First-principles data

Sr4Zn (I4/mmm, tetragonal) / r2SCAN / nearest-neighbour bond length d(Sr–Zn): 3.40 Å / dNN(Sr–Sr): 3.71 Å
La3Au2Zn (P4/mmm, tetragonal) / r2SCAN / nearest-neighbour bond length d(La–Zn): 3.24 Å / nearest-neighbour bond length d(La–Au): 3.25 Å
RaMnS2 (Cmcm, orthorhombic) / r2SCAN+rVV10 / nearest-neighbour bond length d(Mn–S): 2.35 Å / nearest-neighbour bond length d(Ra–S): 3.28 Å
Mn3Pt12Si (P4/mmm, tetragonal) / r2SCAN / dNN(Pt–Pt): 2.72 Å / nearest-neighbour bond length d(Pt–Si): 2.72 Å / nearest-neighbour bond length d(Mn–Pt): 2.75 Å
HgSb4Se7 (P-3m1) / r2SCAN+rVV10 / nearest-neighbour bond length d(Sb–Se): 2.79 Å / nearest-neighbour bond length d(Hg–Se): 2.84 Å
La2O(CN2)2 (C2/c) / r2SCAN / nearest-neighbour bond length d(C–N): 1.23 Å / nearest-neighbour bond length d(La–O): 2.41 Å
CsRbGeTe2Se (C2/m, monoclinic) / r2SCAN+rVV10 / nearest-neighbour bond length d(Ge–Se): 2.45 Å / nearest-neighbour bond length d(Ge–Te): 2.52 Å / nearest-neighbour bond length d(Rb–Te): 3.58 Å / nearest-neighbour bond length d(Cs–Te): 3.83 Å
CeYbPo3 (Cmcm, orthorhombic) / r2SCAN+rVV10 / nearest-neighbour bond length d(Yb–Po): 3.04 Å / nearest-neighbour bond length d(Ce–Po): 3.23 Å
TiAu (P4/mmm, tetragonal) / r2SCAN / nearest-neighbour bond length d(Ti–Au): 2.86 Å
LiBaSmS3 (Pnma) / r2SCAN / nearest-neighbour bond length d(Li–S): 2.39 Å / nearest-neighbour bond length d(Sm–S): 2.79 Å / nearest-neighbour bond length d(Ba–S): 3.18 Å
Sc2Zn2Ga (Cmmm, orthorhombic) / r2SCAN / dNN(Zn–Zn): 2.47 Å / nearest-neighbour bond length d(Zn–Ga): 2.66 Å / nearest-neighbour bond length d(Sc–Zn): 2.87 Å
Tl3CuTe2Se6 (C2/m) / r2SCAN+rVV10 / nearest-neighbour bond length d(Cu–Se): 2.66 Å / nearest-neighbour bond length d(Te–Se): 2.82 Å / nearest-neighbour bond length d(Tl–Se): 3.15 Å
Sr4NiRuO8 (Cmmm, orthorhombic) / r2SCAN+U / nearest-neighbour bond length d(Ru–O): 1.92 Å / nearest-neighbour bond length d(Ni–O): 1.94 Å / nearest-neighbour bond length d(Sr–O): 2.45 Å
AgAuZn5 (Imma, orthorhombic) / r2SCAN / dNN(Zn–Zn): 2.60 Å / nearest-neighbour bond length d(Ag–Zn): 2.61 Å / nearest-neighbour bond length d(Au–Zn): 2.63 Å
Sr2IrAu3Sn4 (P-4m2, tetragonal) / r2SCAN / nearest-neighbour bond length d(Au–Sn): 2.69 Å / nearest-neighbour bond length d(Ir–Sn): 2.69 Å / nearest-neighbour bond length d(Sr–Ir): 3.56 Å
Cu2Au2Si (Fmm2) / r2SCAN / nearest-neighbour bond length d(Cu–Si): 2.33 Å / nearest-neighbour bond length d(Au–Si): 2.47 Å
CeI2Br (P21/m) / r2SCAN+U / nearest-neighbour bond length d(Ce–Br): 3.06 Å / nearest-neighbour bond length d(Ce–I): 3.27 Å
LaAuS (R-3m) / r2SCAN+rVV10 / dNN(Au–Au): 2.72 Å / nearest-neighbour bond length d(La–S): 2.84 Å
Cs4Ga2S5 (P-1) / r2SCAN+rVV10 / nearest-neighbour bond length d(Ga–S): 2.23 Å / nearest-neighbour bond length d(Cs–S): 3.26 Å
ZnFeGeO4 (P4122, tetragonal) / r2SCAN+U / nearest-neighbour bond length d(Ge–O): 1.88 Å / nearest-neighbour bond length d(Fe–O): 1.98 Å / nearest-neighbour bond length d(Zn–O): 2.07 Å
Li2PaF6 (P-31m) / r2SCAN / nearest-neighbour bond length d(Li–F): 2.00 Å / nearest-neighbour bond length d(Pa–F): 2.21 Å
TiRh6Al (P4/mmm, tetragonal) / r2SCAN / dNN(Rh–Rh): 2.67 Å / nearest-neighbour bond length d(Rh–Al): 2.68 Å / nearest-neighbour bond length d(Ti–Rh): 2.69 Å
Y5Pd2In (I4/mcm, tetragonal) / r2SCAN / dNN(Pd–Pd): 2.96 Å / nearest-neighbour bond length d(Y–Pd): 2.99 Å / nearest-neighbour bond length d(Y–In): 3.31 Å
FeSi (P21/c, monoclinic) / r2SCAN / nearest-neighbour bond length d(Fe–Si): 2.31 Å
Y3ZnAl3 (C2/m, monoclinic) / r2SCAN / nearest-neighbour bond length d(Zn–Al): 2.57 Å / dNN(Al–Al): 2.61 Å / nearest-neighbour bond length d(Y–Al): 3.07 Å
Cu4AuZn (P6/mmm) / r2SCAN / dNN(Cu–Cu): 2.41 Å / nearest-neighbour bond length d(Au–Zn): 2.57 Å
Hf2CrNi (P4/mmm, tetragonal) / r2SCAN / nearest-neighbour bond length d(Hf–Ni): 2.75 Å / nearest-neighbour bond length d(Hf–Cr): 2.79 Å
Hg2MoO3(SeO3) (Pbcm, orthorhombic) / r2SCAN / nearest-neighbour bond length d(Se–O): 1.70 Å / nearest-neighbour bond length d(Mo–O): 1.72 Å / nearest-neighbour bond length d(Hg–O): 2.19 Å
PdCu4Ag (F-43m, cubic) / r2SCAN / dNN(Cu–Cu): 2.40 Å / nearest-neighbour bond length d(Cu–Ag): 2.82 Å / nearest-neighbour bond length d(Pd–Cu): 2.82 Å
K2ThP2 (P-3m1, trigonal) / r2SCAN+rVV10 / nearest-neighbour bond length d(Th–P): 2.98 Å / nearest-neighbour bond length d(K–P): 3.09 Å
V12As7 (P-6, hexagonal) / r2SCAN / nearest-neighbour bond length d(V–As): 2.44 Å
PdCu5 (Amm2, orthorhombic) / r2SCAN / dNN(Cu–Cu): 2.46 Å / nearest-neighbour bond length d(Pd–Cu): 2.58 Å